First-principles data

We ran RPBE//rev-vdW-DF2 on the surface reaction MoO₂Br₂_ads → MoO₂Br_ads + Br_ads on Mo(110) with 14.3 × 10¹⁴ cm⁻² of preadsorbed Al (1.12 nm² cell) (remark: an adsorbed state may be short-lived; it may split as it lands) and found that its activation barrier from the adsorbed reactant is 0.22 eV.